- BiSbTe (P4/nmm): GGA-PBEsol mean atomic volume 29.7 Å³ per atom